DFT results

When the (10-10) facet of Mg-Ir-Cu compound Mg3IrCu2 (P-3m1, #164) (film thickness 3.8 Å) is calculated with DFT (PBEsol), the WF is 3.10 eV.
We ran r2SCAN meta-GGA on the (001) facet of tantalum titanium oxide TaTi2O6 (P4_2/mnm, #136) (film thickness 13.4 Å) and found that its WF is 3.17 eV.
We ran optB88-vdW on the (10-10) surface of TiTa6Nb2 (P-3m1) (8.0 Å film) and found that its WF is 4.18 eV.
We ran HSE06 hybrid DFT on the (110) surface of Ta5Mo4Pt (P4/mmm) (6.8 Å film) and found that its WF is 4.76 eV.
We ran r2SCAN meta-GGA on a slab cut parallel to the (010) plane of K2N2Cl (roughly 8 angstroms thick, using the ordered phase's crystallographic axes, outermost potassium atoms replaced by cesium) and found that its WF is 0.89 eV.
We ran r2SCAN meta-GGA on the (11-20) surface of Sc2SbS (R3m) (9.3 Å film) and found that its WF is 3.89 eV.
We ran r²SCAN+SOC on the (110) facet of La-Y-Au-Zn compound LaYAuZn (P4mm, #99) (film thickness 7.7 Å) and found that its WF is 3.25 eV.
We ran HSE06 hybrid DFT on the (100) facet of Zr-Pd-Au compound ZrPd6Au2 (C2/m, #12) (film thickness 4.2 Å) and found that its WF is 5.13 eV.
When the (110) surface of Pt4Au5 (I4/mmm) (18.1 Å film) is calculated with DFT (PBEsol), the WF is 5.72 eV.
We ran r2SCAN meta-GGA on the (10-10) facet of Y-Ni-Cu-Ga compound YNi2CuGa4 (R-3m, #166) (film thickness 3.5 Å) (remark: doubtful: the cells may differ in a second way, such as a distortion that only some of them made, so their differences needn't come from the stated change) and found that its WF is 4.28 eV.
When the (10-10) facet of Au-Cu-In compound Au2Cu3In (P-62m, #189) (film thickness 17.0 Å) is calculated with r²SCAN+SOC, the WF is 4.83 eV.
We ran DFT (PBEsol) on the (11-20) surface of CoNiCu2 (P-6m2) (3.7 Å film) and found that its WF is 4.61 eV.
We ran HSE06 hybrid DFT on the (010) facet of V-Pd compound VPd5 (Cmmm, #65) (film thickness 5.7 Å) (remark: doubtful) and found that its WF is 4.86 eV.
When a (110) film of Mn2Fe3Co2 (about 11 Å thick (on the ordered crystal's own axes)) is calculated with r2SCAN meta-GGA (remark: doubtful: the cell isn't fully relaxed), the WF is 4.43 eV.
When the (110) facet of tantalum molybdenum nitride TaMoN (P4/nmm, #129) (film thickness 8.7 Å) is calculated with r2SCAN meta-GGA, the WF is 3.75 eV.
When a (101) film of RhAu4 (about 10 Å thick ({531} on the underlying cubic axes), with Pt for the outermost Au) is calculated with HISS+SOC, the WF is 5.39 eV.
We ran r2SCAN meta-GGA on the (010) surface of Ti2W (P21/m) (6.7 Å film) and found that its WF is 4.56 eV.
When a Ti4GaGeN2(11-20) slab (P-6m2, #187) (film thickness 4.5 Å) is calculated with DFT-LDA, the WF is 3.53 eV.
When the (100) facet of vanadium palladium nickel germanide VPd2NiGe2 (P2_1/m, #11) (film thickness 12.4 Å) is calculated with DFT (PBEsol), the WF is 4.67 eV.
We ran HSE06 hybrid DFT on a slab cut parallel to the (001) plane of Li-Cu-Sn compound Li2CuSn2 (~10 Å thick, outermost Li replaced by In) and found that its WF is 4.32 eV.
When the (001) facet of Ni-In-Sn compound Ni8InSn2 (Immm, #71) (film thickness 5.5 Å) is calculated with HSE06 hybrid DFT, the WF is 4.69 eV.
We ran HSE03 on the (110) surface of Au8Ge (I4/mmm) (12.3 Å film) and found that its WF is 4.85 eV.
When the (001) facet of La-Rh-In compound La4RhIn (C2/c, #15) (film thickness 11.2 Å) is calculated with HISS, the WF is 2.72 eV.
When the (001) facet of Ca-Rh-Sn compound Ca3RhSn3 (C2/m, #12) (film thickness 14.2 Å) is calculated with r²SCAN+rVV10, the WF is 3.73 eV.